DFT results

We ran PBE on In2AlN3 [Cm] and found that its bulk modulus is 142 GPa.
We ran PET-OMat-S (machine-learned potential) on Y₂InGa₉N₁₂ [P1, no. 1] and found that its bulk modulus is 143 GPa.